First-principles data

non-spin-polarized r2SCAN+rVV10//rev-vdW-DF2 in VASP predicts that (CH₃)₂NNH₂* → N(CH₃)₂* + NH₂* on Rh(111) (remark: the same calculation in rev-vdW-DF2 missed its lab check; these minima needn't be the lowest) has an activation barrier of the forward step, referenced to the local minimum just before the saddle point of 0.486 eV and an intrinsic reverse barrier from the local minimum adjoining the transition state on the product side of 1.600 eV.
r²SCAN gives La,Ce-codoped polar orthorhombic (Pca2_1) HfO₂ with La on 6.25% and Ce on 3.12% of the cation sites and compensating vacancies on 1.56% of the O sites (no applied stress, Hf₂₉La₂CeO₆₃ quasirandom supercell (one configuration), homogeneous reversal via polar-spacer layer interchange) (remark: not checked against measurements; another path to the same state is lower) a polarization reversal barrier of 57.6 meV per formula unit.
a collision-limit estimate on PBE0-D3(BJ) predicts that the gas-phase reaction Ru(EtCp)Me(CO)2 → RuMe(CO)2 + EtCp (remark: not checked against measurements) has a log10 of an upper bound on the high-pressure rate constant in s⁻¹ at 200 °C of -22.5, a log10 of an upper bound on the high-pressure rate constant in s⁻¹ at 300 °C of -14.8 and a log10 of an upper bound on the high-pressure rate constant in s⁻¹ at 400 °C of -9.4.
HISS + one-dimensional multiphonon theory with HSE06 coupling predicts that a substitutional Ni atom (NiSi) in Si (silicon) (spin magnetic moments of 1 and 0 μB in charge states +1 and 0, respectively) (remark: the spin is unsure; a lower electronic state was found; the carrier changes its orbital on the way; from an extrapolated curve; near or past the s-wave limit, so it only shows fast capture; such values missed their lab check badly, and real capture can be far faster) has a hole capture cross-section σp at room temperature via direct multiphonon emission, defect charge q = 0 before capture of 1.8e-13 cm².
r2SCAN+rVV10 gives hydroxylated α-Al2O3(0001), with 15.3 bridging OH per nm², after replacing 5.1 OH per nm² by Br (1.37 nm² cell) (remark: a rebuilt layer, which a real surface needn't reach) a mean Bader charge before the modification, lifted surface Al bonded to 3 Br of the added atoms of 2.60 e and a ⟨q_Bader⟩ after modification, lifted surface Al bonded to 3 added Br of 2.45 e.
r2SCAN-D4//ωB97X-D3(BJ) gives the gas-phase reaction e + InF(NH₂) → In(NH₂) + F⁺ + 2e (remark: not checked against measurements) a thermochemical reaction threshold ΔE(0 K) of 20.86 eV.
optB88-vdW//rev-vdW-DF2 gives CH3I adsorbed on Al-terminated θ-CuAl2(001) (remark: the same calculation in rev-vdW-DF2 missed its lab check on binding energies) a harmonic-oscillator adsorption free energy at 10 Pa, 200 °C of 0.52 eV, a harmonic-oscillator adsorption free energy at 10 Pa, 300 °C of 0.73 eV and a harmonic-oscillator adsorption free energy at 10 Pa, 400 °C of 0.93 eV.
PBE0-D3(BJ)//ωB97X-D3(BJ) predicts that gaseous Hf(NH2)2(NMe2)2 (name: diamidobis(dimethylamido)hafnium) (remark: not checked against measurements) has a vertical ionization potential of 7.47 eV and an adiabatic IE of 6.85 eV.
HSE06+rVV10 on r2SCAN+rVV10 geometries predicts that isolated Bi atom on defective free-standing ML 1H-MoS₂ (one V_S, upper S sublayer) (at the site where it settles coming from above, 80 atoms per repeat unit of the sheet) has a highest occupied molecular orbital (HOMO) energy with respect to the vacuum on the atom's side of the sheet of -6.00 eV and a lowest unoccupied level relative to vacuum on the atom side of -5.31 eV.
B3LYP-D4/C-PCM with 12 explicit outer waters predicts that the neutral complex [Sn(C₂H₄NO₂)(OH)₃(H₂O)] in water (octahedral, singlet, ligand bound by 1 amine N and 1 carboxyl O; ligand, in any protonation state: glycinate) has an average bond distance between Sn and the carboxyl O of the ligand of 2.141 Å, a mean Sn–N_amine distance of 2.210 Å, a mean Sn–O(hydroxo) distance of 2.044 Å, an average Sn–O distance to the coordinated water molecules of 2.204 Å, a count of donated hydrogen bonds to outer-sphere water of 7 and a number of H-bonds accepted by the solute from the outer waters of 7.
transition-state theory on rev-vdW-DF2//r2SCAN+rVV10 predicts that bis(ethylcyclopentadienyl)ruthenium adsorbed on a full inhibitor layer of butanethiol (bound by BuSH + OH* → C4H9S* + H2O; 3.1 per nm²), less one molecule per cell, on amorphous Ta2O5 with 4.7 OH per nm² (1.27 nm² cell) (remark: not checked against measurements; one patch of a glass that a learned potential made; the slab has a lower form; with estimated vibrations) has an Arrhenius Ea for molecular desorption at 250 °C of 1.14 eV, a decadic logarithm of the molecular desorption rate constant in s⁻¹ at 150 °C of 4.7, a decadic logarithm of the molecular desorption rate constant in s⁻¹ at 250 °C of 7.3 and a decadic logarithm of the molecular desorption rate constant in s⁻¹ at 350 °C of 9.0.
LAK + Landauer transport gives Cl substituting for Ni at the (101) twin boundary in MnP-type NiSi (0.99 solute atoms per nm²) (remark: the same calculation in r2SCAN missed its lab check on pure metals' clean boundaries; a lower structure may exist; may not be converged) a solute-induced increase in specific grain boundary resistance of -0.060 fΩ m², an area-specific resistance of 1.70 fΩ m², an average electron reflection coefficient of 51.2 % and a Landauer conductance per unit cross-sectional area of 0.3016 ×10¹⁵ S/m².
r²SCAN predicts that substitutional P on the Si site (PSi) in α-quartz silica (net spin moment: 1 μB for charge 0, 0 μB for charge -1, metastable defect configuration for charge 0) (remark: one charge is never the lowest (negative U)) has a ΔQ (0/-1) of 7.94 amu^½ Å and a ΔR_max between charge states 0 and -1 of 1.24 Å.
r²SCAN predicts that a Ga atom (bonded to 4 O; 3.82 Å from the defect) at an O vacancy (charge 0; the missing O was bonded to 1 In and 2 Ga; nearest metals Ga at 1.6 Å, In at 1.7 Å, Ga at 2.5 Å, Zn at 3.0 Å and Ga at 3.5 Å) in a-InGaZnO₄ at a low density of 5.53 g/cm³ (remark: such values missed their lab check; a learned potential made the glass) has a ⁷¹Ga quadrupolar coupling constant C_Q of -10.1 MHz and a quadrupolar asymmetry parameter ηQ of 0.15.
DD-RSH-CAM predicts that B on Ta's site in ferroelectric LiTaO3 (R3c) (remark: the carriers may be the host's own; a charge may not be stable) has a (+4/+3) defect level above the top of the valence band of 1.00 eV and a (+4/+3) defect level below the bottom of the conduction band of 5.63 eV.
HSE06 on r2SCAN geometries predicts that an O atom (bonded to 4 In; 3.26 Å from the defect) (the lower in coupling of 2 such) at an O vacancy (charge +2; the missing O was bonded to 4 In; nearest metals In at 2.2 Å, In at 2.5 Å, In at 2.9 Å, In at 3.0 Å and In at 3.6 Å) in amorphous-phase In₂O₃ (remark: such values missed their lab check; a learned potential made the glass) has a ¹⁷O quadrupolar coupling constant C_Q of -3.09 MHz.
r²SCAN gives an added O atom (bonded to 5 Ti at 2.07 to 2.26 Å; in the electrode's outer plane) at O on N's site (in the electrode's outer plane) in a stack of amorphous HfO2 between TiN(001) electrodes with 5.2 more O per nm² (remark: one small model of the interface; the stack has a lower, rebuilt form) an O Bader charge (ground state) of -1.39 e.
r2SCAN ΔSCF on r2SCAN+rVV10 geometries gives a C atom (bonded to H and 2 C, and to Ti of the surface; one of 2 alike) of intact adsorbed thiophene on bare (100) face of TiN (0.86 nm⁻² coverage) (remark: its lab check passed, but had no case like this) a BE(C 1s) relative to the Fermi edge with single-line experimental calibration of 284.61 eV.
r²SCAN predicts that Ti at an interstitial site (Tiᵢ) in t-zirconia (remark: the spin is unsure; a lower state may be missing; this charge state isn't settled) has a μ_Ti in the PAW sphere at defect charge state q = +2 of 1.24 μ_B and a μ_Ti in the PAW sphere at defect charge state q = +1 of 0.64 μ_B.
LAK on r2SCAN geometries gives an O atom (bonded to 1 In, 1 Ga and 1 Zn; 3.52 Å from the defect) at an O vacancy holding one H (charge +1; as H on metal; the missing O was bonded to 2 In and 1 Ga; nearest metals Ga at 1.7 Å, In at 2.1 Å, In at 3.3 Å, In at 3.5 Å and Ga at 3.6 Å) in amorphous mixed oxide of indium, gallium and zinc in the atomic proportions 2:3:1 (remark: such values missed their lab check; a learned potential made the glass) a ¹⁷O quadrupolar coupling constant C_Q of 4.73 MHz.
r2SCAN+rVV10 with HSE06 band edges predicts that substitutional Au on the B site (AuB) in hexagonal boron nitride has a ZPL position for hole capture by a center of charge -1 of 3.02 eV, a relaxation energy for hole capture in charge state -1 of 0.37 eV, a mean phonon energy ħω for hole capture at q = -1 of 121 meV, a lower bound on the HR factor for hole capture at charge -1 of 3.1, a classical hole capture barrier from the configuration coordinate diagram (initial charge -1) of 4.68 eV and a photoluminescence linewidth at room temperature for recombination of a valence-band hole with the defect in charge state -1 of 0.51 eV.
r2SCAN with semicore states gives a Ga atom (bonded to 4 O at 1.82 to 1.87 Å) (the lower in coupling of 2 such) in amorphous In-Ga-Zn oxide (In:Ga:Zn = 3:1:2) (defect-free, quenched sample 5) (remark: such values missed their lab check; a learned potential made the glass) a ⁷¹Ga quadrupolar coupling constant C_Q of -10.0 MHz.
LAK on r2SCAN geometries predicts that an In atom (bonded to 6 O at 2.10 to 2.39 Å) in non-crystalline In-Zn oxide of metal composition In:Zn = 1:5 (sample 2, generated by quenching, no defect introduced) (remark: such values missed their lab check, which had only other elements; a learned potential made the glass) has a ¹¹⁵In C_Q of 145 MHz.
rev-vdW-DF2 predicts that Cl atom transfer from adsorbed TaCl₃ to the Al-terminated Al₃Ta(110) surface, leaving TaCl₂* (remark: this method missed its lab check) has a reaction barrier measured from the adsorbed reactant of 0.36 eV and an Ea,app (from the gas-phase reactant) of -3.60 eV.
ωB97M-V//ωB97X-D3(BJ) gives the gas-phase silylation Cu(iPr-amd) + SiH4 → Cu(SiH3) + HiPr-amd (HiPr-amd: N,N'-diisopropylacetamidine, iPr-amd: N,N'-diisopropylacetamidinate) a κ_Eck at 100 °C for the highest-lying TS of 1.4, a κ_Eck at 200 °C for the highest-lying TS of 1.3, a κ_Eck at 300 °C for the highest-lying TS of 1.2 and a κ_Eck at 400 °C for the highest-lying TS of 1.2.
RPBE ΔSCF on r2SCAN+rVV10 geometries gives an N atom (in H5NSi3; bonded to 3 Si, and to Co of the surface) of reacted trisilylamine (split into H8NSi3 (on Co) and H (on Co)) on bare (0001)-oriented cobalt surface (1.19 nm⁻² coverage) (remark: not checked against measurements; other products may be lower) a N 1s BE shift from N with 3 bonded Si neighbors in SiH₃(NSi₂H₆) vapor (WF of the adsorbate-free surface added) of -1.78 eV.
HSE06 (partly with r2SCAN force constants) + T-matrix and Boltzmann transport gives substitutional Ti on the In site (TiIn) in InP (indium phosphide) (1E20 defects/cc, defect charge +1, free-carrier scattering off) (remark: the same calculation in r2SCAN missed its lab check on dopants that give free carriers; the defect's scattering is probably a little low) an average rate of phonon scattering by defects at 0.5 THz of 0.055 ns⁻¹, an average rate of phonon scattering by defects at 1 THz of 1.2 ns⁻¹, an average rate of phonon scattering by defects at 1.5 THz of 9.5 ns⁻¹, an average rate of phonon scattering by defects at 2 THz of 32 ns⁻¹ and an average rate of phonon scattering by defects at 3 THz of 84 ns⁻¹.
r2SCAN ΔSCF on HSE06 geometries gives an Al atom (bonded to 4 O at 1.74 to 1.77 Å; 4.8 Å into the amorphous Al2O3 from the interface) in a stack of Al₂O₃ (amorphous) on Ga₂O₃(2̄01) (β phase) (remark: atoms' shifts narrowly missed their lab check; one small model of the interface; the glass has partly ordered; the frozen core made Al's shifts 12% off in test molecules) an Al 2p XPS peak shift towards higher binding energy from the average position inside the amorphous Al₂O₃ of -0.35 eV.
r2SCAN+rVV10 predicts that the reaction Si-O + H2O → Si-OH + H-O of one molecule with one Si-O bond in vitreous HfSiO₄ (one representative site, d(Si–O) = 1.62 Å, ∠Si–O–Si = 133°, attacked Si bound to 4 O, leaving O to 2 Si) (remark: a learned potential made the glass; other bonds change too) has a ΔZPE of reaction (vs. free molecule + bare glass) of 0.10 eV.
ωB97M-V//ωB97X-D3(BJ) predicts that gaseous TaCl4(dmae) (name: tetrachloro(2-dimethylaminoethoxo)tantalum) has a Ta 5d contribution to the orbital occupied by the extra electron at the optimized anion geometry of 72 %, a Cl 3p contribution to the orbital occupied by the extra electron at the optimized anion geometry of 21 %, an excess-electron orbital weight outside the occupied free-atom shells (relaxed anion) of 7 % and a root-mean-square radius of the excess electron's orbital at the optimized anion geometry of 1.7 Å.
GGA-PBEsol gives Al,Ti-codoped polar orthorhombic (Pca2_1) HfO₂ with Al on 6.25% and Ti on 3.12% of the cation sites and compensating vacancies on 1.56% of the O sites (at zero stress, single quasirandom Hf₂₉Al₂TiO₆₃ supercell without domain walls, tensor axes: 1 long axis, 3 along P (P = 0 in fluorite)) (remark: not checked against measurements; uncertain, as one strain is very soft) a d33 of -1.7 pm/V, a d31 of -4.6 pm/V, a d32 of -2.4 pm/V, a d15 of -5.3 pm/V and a d24 of 12.7 pm/V.
RPBE//rev-vdW-DF2 gives the CH₂CCCCH₂* → CH₂CC* + CH₂C* step on ruthenium/silicon-terminated CsCl-type RuSi(110) a reaction barrier measured from the adsorbed reactant of 0.67 eV and an Ea,app (from the gas-phase reactant) of -0.25 eV.